Calculated properties

| Formula | Space group | System | Functional | Remark | Top optical phonon [cm⁻¹] |
|---|---|---|---|---|---|
| monoclinic Ga2In2P3Sb | Pm, No. 6 | - | PET-MAD-S 1.6 (machine-learned potential) | without LO-TO splitting | 336 |
| L10 AuCu | P4/mmm | -1% biaxial strain in the (001) plane | LDA | without LO-TO splitting | 212 |